First-principles data

r²SCAN ΔSCF on r²SCAN+rVV10 geometries predicts that a C atom (in C7H12NZr; bonded to 3 H and N; one of 2 alike) of the adsorbed product of the step O-Zr(C5H5)(NMe2)2* → O-ZrH(C5H5)(NMe2)* + MeN=CH2 (earlier: ZrCp(NMe2)3 binds at O-H and loses NMe2 as HNMe2) on monoclinic ZrO2(-111) hydroxylated to 4.5 bridged OH groups/nm² (surface coverage 0.75 nm⁻²) (remark: not checked against measurements; the product may have lower forms) has a C 1s BE shift vs. C bonded to 3 H and N in ZrCp(NMe2)3(g) of -0.74 eV, an initial-state part of the C 1s shift (relative to C bonded to 3 H and N in gaseous ZrCp(NMe2)3) of 0.37 eV and a final-state effect on the C 1s BE shift relative to C bonded to 3 H and N in gaseous ZrCp(NMe2)3 of -1.11 eV.

ωB97M-V//ωB97X-D3(BJ) predicts that the gas-phase dissociation AsCl2(OiPr)⁻ → AsCl(OiPr) + Cl⁻ (remark: not checked against measurements) has a 0 K dissociation energy of 1.17 eV.

rev-vdW-DF2 predicts that *COOH → *CO2 + *H on NiAl(100) (Al-terminated) (remark: this method missed its lab check) has a reaction barrier measured from the adsorbed reactant of 0.75 eV.

r²SCAN-D4//ωB97X-D3(BJ) gives the post-reaction complex for the gas-phase ligand metathesis NiHCl + AlH3 → NiH2 + AlH2Cl (triplet multiplicity) (remark: not checked against measurements) an enthalpy at 298 K with respect to the infinitely separated reactants of -196.5 kJ/mol.

HSE06 on r²SCAN geometries gives an In atom (neighbours O at 2.00, 2.05, 2.12, 2.13 and 2.56 Å; nearest metal Ga at 3.17 Å; 4.63 Å from the defect) at an O vacancy (charge +1; the missing O was bonded to 3 Ga; nearest metals Ga at 1.8 Å, Ga at 2.1 Å, Ga at 3.0 Å, Zn at 3.1 Å and Ga at 3.5 Å) in a-In–Ga–Zn–O with cation ratio In:Ga:Zn = 1:4:1 (remark: a learned potential made the glass; this form is never the stable one in HSE06) an atomic s spin population ρ_s in the PAW sphere of 0.007 electrons, a p component of the local spin magnetization in the PAW sphere of 0.002 electrons and a d-projected spin population within the atomic PAW sphere of 0.000 electrons.

LAK on r²SCAN geometries gives an O atom (neighbours Zn at 1.98 Å (which has 5 O), Zn at 2.03 Å (3 O), Ga at 2.05 Å (5 O), In at 2.09 Å (4 O); 2.38 Å from the defect) at an O vacancy with one H 4.7 Å away (charge 0; as H on metal; the missing O was bonded to 1 In and 2 Zn; the metals nearest to the vacant site are In at 1.6 Å, Zn at 2.2 Å, Zn at 2.4 Å, Zn at 3.1 Å and Ga at 3.4 Å) in a-In–Ga–Zn–O with cation ratio In:Ga:Zn = 1:1:2 (remark: not checked against measurements; a learned potential made the glass; it may ionize in a larger cell; this form is never the stable one in HSE06) an A_iso(¹⁷O) of -49.6 MHz, a smallest-magnitude principal value of the ¹⁷O hyperfine tensor of -34.8 MHz, a ¹⁷O hyperfine tensor eigenvalue of second-largest magnitude of -35.2 MHz and a largest-magnitude principal value of the ¹⁷O hyperfine tensor of -78.8 MHz.

rev-vdW-DF2 gives the reaction H2O2* → 2 OH* on Rh(111) precovered with 2.5 Me-amd per nm² (1.57 nm² cell, Me-amd: N,N'-dimethylacetamidinate) an O–O separation in the transition state of the bond undergoing scission of 1.62 Å, a ν‡ (magnitude of the imaginary frequency, fixed slab) of 375 cm⁻¹, a net QTAIM charge on the adsorbate in the transition state of -0.22 e and a zero-point vibrational energy correction to the forward reaction barrier of -0.04 eV.

rev-vdW-DF2 gives the band of the skeletal bend at N bonded to two C and two Ir (mixed with the antisymmetric Ir-N stretch of N bonded to two C and two Ir; skeletal bend at Ir bonded to 9 Ir and N; the 2nd highest in wavenumber of 3 such; one mode per cell) at the reacting site before the step NMe2* + H* → HNMe2 (earlier: HNMe2 dissociates at a bond to H) on uncovered (111) face of iridium (cell area 1.0 nm²) (remark: such values missed their lab check in r2SCAN+rVV10) an ω_harm of 435 cm⁻¹.

r²SCAN+rVV10 predicts that the band of the symmetric Al-O stretch of OH bonded to two Al and Hf (mixed with the symmetric Hf-O stretch of OH bonded to Hf; one mode per cell) at the reacting site before the step O-H* + O-Hf(OH)3* → (O)2Hf(OH)2* + H2O (earlier: HfCl4 binds at O-H and loses Cl as HCl, then H2O replaces the grafted group's Cl with OH, releasing HCl (three times)) on OH-terminated α-Al2O3(0001) with 15.3 bridging OH nm⁻² (cell area 1.4 nm²) (remark: such values missed their lab check in r2SCAN+rVV10; less sure, as it couples to atoms that were held) has an ω_harm of 618 cm⁻¹ and a harmonic wavenumber with deuterium substituted for hydrogen of 596 cm⁻¹.

r²SCAN on HSE06 geometries predicts that Ge replacing Y adjacent to Zr replacing Y in bixbyite Y2O3 (charge +1, spin 1/2, on the Y site with 6 O at a mean 2.28 Å and the Y site with 6 O at a mean 2.28 Å, about C1 symmetry, nucleus: O with 1 Zr at 2.00 Å and 2 Y at 2.21 to 2.30 Å, 3.04 Å from the atom with the most spin) (remark: this charge is never the stable one) has a spin density integrated over the atom's Voronoi cell of 0.053 electrons.

r2SCAN gives a Ga atom (bonded to 4 O; 2.37 Å from the defect) at an O vacancy holding two H (charge +2; as one H on metal and a hydroxyl; the missing O was bonded to 2 In and 1 Ga; nearest metals In at 2.0 Å, In at 2.1 Å, Ga at 2.8 Å, Ga at 3.0 Å and Ga at 3.4 Å) in a-In–Ga–Zn–O with cation ratio In:Ga:Zn = 3:2:1 (remark: such values missed their lab check; a learned potential made the glass) a ⁷¹Ga quadrupolar coupling constant C_Q of -22.3 MHz and a quadrupolar asymmetry parameter η_Q of 0.66.

LAK on r²SCAN geometries gives an O atom (bonded to 3 In; 2.75 Å from the defect) (the higher in coupling of 2 such) at interstitial H (charge -1; as H on metal; nearest metals In at 2.1 Å, In at 2.2 Å, In at 2.4 Å, In at 2.5 Å and In at 3.2 Å) in In2O3 (amorphous) (remark: such values missed their lab check; a learned potential made the glass; usually not the lowest form at this charge; includes a lasting rearrangement of the glass) a ¹⁷O quadrupolar coupling constant C_Q of 5.19 MHz.

r²SCAN on HSE06 geometries predicts that Ag replacing Zn adjacent to Na replacing Zn in wurtzite ZnO (space group P6_3mc) (charge -1, spin 1/2, about Cs symmetry, nucleus: O with 3 Zn at 1.93 to 1.97 Å and 1 Ag at 2.12 Å, 2.12 Å from the atom with the most spin) (remark: sensitive to the k-mesh; in a test radical the isotropic part was over 25% off the all-electron value) has an isotropic ¹⁷O hyperfine constant A_iso of -15.4 MHz and an electron–nuclear dipolar coupling constant T for ¹⁷O (A∥ = A_iso + 2T) of -14.7 MHz.

HSE06 (relaxed in HSE06) predicts that amorphous indium zinc oxide (In:Zn = 2:1 in atomic ratio) with interstitial hydrogen (Fermi energy at E_C, chemical potential set by ½H2) (remark: a learned potential made the glass; the activation energy is too high, to judge by measurements) has a std. dev. over samples of the combined lowest formation energy and long-range migration barrier, charge +1 of 0.10 eV.

HSE06 ΔSCF on r²SCAN geometries predicts that C replacing As adjacent to S replacing As in zincblende GaAs (charge 0, atom: S with 4 Ga at 2.45 to 2.69 Å, part of the defect) (remark: such values missed their lab check, which had only other elements; one k-point can split like atoms by about 0.3 eV) has a ΔE_B(S 2p) relative to S_As (q = +1) of -0.39 eV.

TASK on r²SCAN+rVV10 geometries gives (111)-oriented polar orthorhombic HfO2 (space group Pca2_1) between short-circuited (0001)-oriented ruthenium electrodes (6 cation planes thick, hcp Ru strained to fit the film, abrupt single-domain model, polarization counted from cubic fluorite, with 1/2 H added for each outermost cation at its top interface, polarized toward the top interface) (remark: not checked against measurements) an out-of-plane electric field in the film (negative when opposite to the polarization) of 0.9 MV/cm.

r2SCAN gives Ru substituting for Si at the Σ5 (310)[001] symmetric tilt grain boundary in fluorite CoSi2 (substituting for Si 0.2 Å from the boundary plane, one solute atom per 0.89 nm²) (remark: not checked against measurements) an energy change on moving the solute from a substitutional site in bulk CoSi2 to the segregation site of -0.80 eV.

PBEsol + Kubo-Greenwood predicts that randomly placed Rh atoms on Ni sites in NiSi (space group Pnma) (3.1 per 100 lattice sites, or 6% of the Ni sites, atoms at rest, averaged over directions) (remark: the extrapolation to zero broadening is over 20% unsure) has an electrical resistivity in the T → 0 limit of 10.5 μΩ cm and a specific residual resistivity of the defects ρ_0/c of 3.4 μΩ cm per % of sites.

r²SCAN+rVV10 gives Mo(CO)6 on clean hexagonal La2O3(0001) (molecularly adsorbed at 0.83 per nm²) (remark: a bond of the surface opens) a Q_Bader(adsorbate), net of -0.37 e and a ΔE_vac on adsorption of 0.93 eV.

CCSD(T)//ωB97X-D3(BJ) predicts that the gas-phase conversion of IrCl(CO)3 to IrI(CO)3 via protonolysis by HI with release of HCl (remark: the same calculation in ωB97M-V missed its lab check on activation energies; its basis overbinds saddles with such heavy atoms, so the barrier is probably too low) has an activation enthalpy at 298 K relative to the separated reactants on the singlet surface of 19.4 kJ/mol.

ωB97X-D3(BJ) gives the TS of the protolysis AlH(CH3)F(g) + HF(g) → AlHF2(g) + CH4(g) (on the singlet potential energy surface) a length of the Al-C bond being cleaved of 2.04 Å, a MBO(Al–C) for the breaking bond of 0.83, a length of the H-F bond being cleaved of 1.05 Å, a MBO(H–F) for the breaking bond of 0.61, a forming Al–F bond length of 1.93 Å and a Mayer bond order of the developing aluminum–fluorine bond of 0.47.

transition-state theory on rev-vdW-DF2 with r²SCAN+rVV10's prefactor gives Bi/InAs(110) (single adatom, bare surface) (remark: the same calculation in r2SCAN+rVV10 missed its lab check on barriers) a surface-diffusion hop rate per path, second-lowest-barrier direction, 25 °C of 1.8e-06 s⁻¹, a surface-diffusion hop rate per path, second-lowest-barrier direction, 100 °C of 0.0078 s⁻¹, a surface-diffusion hop rate per path, second-lowest-barrier direction, 250 °C of 110 s⁻¹ and a surface-diffusion hop rate per path, second-lowest-barrier direction, 400 °C of 21000 s⁻¹.

binary-encounter-Bethe (BEB) theory on G0W0 levels//ωB97X-D3(BJ) predicts that gaseous Mo(acac)2 (name: bis(acetylacetonato)molybdenum) (remark: not checked against measurements) has a total cross section for ionization by electron impact at 8 eV of 0.439 Å², a total cross section for ionization by electron impact at 10 eV of 1.71 Å², a total cross section for ionization by electron impact at 12 eV of 3.55 Å², a total cross section for ionization by electron impact at 15 eV of 7.19 Å², a total cross section for ionization by electron impact at 20 eV of 15.3 Å² and a total cross section for ionization by electron impact at 30 eV of 27.0 Å².

r²SCAN+rVV10 on rev-vdW-DF2 geometries gives an ordered monolayer of the carboxylic acid C13H23F3O2 (R-COOH → RCOO* + H*, R = 12,12,12-trifluorododecyl, H* on a surface anion) on pristine (101) face of TiO2 in the anatase structure (2.58 molecules/nm², 1 per cell) (remark: not checked against measurements) a SAM formation energy per molecule vs the unfunctionalized surface and gas-phase precursor (negative if exothermic) of -2.42 eV.